{"compound": "clean Mo(110) vs. amorphous SiO₂ with 4.1 OH/nm²", "system": "initial uptake of Mo(CO)6 after the inhibitor benzotriazole (100 Pa; a full layer wherever it stays), under 10 Pa of precursor", "method": "transition-state theory on r²SCAN+rVV10 (no better than guessing on published processes)", "remark": "this method missed its lab check on sticking probabilities; first steps on ideal surfaces, not a film's selectivity; one patch of a glass that a learned potential made; the slab has a lower form; this approach missed its lab check on selectivity; uptake on Mo(110) is rough; uptake on SiO2 may be too low", "log10 of the uptake rate on Mo(110) over that on SiO2 (150 °C)": 9.9, "log10 of the uptake rate on Mo(110) over that on SiO2 (250 °C)": 11.5}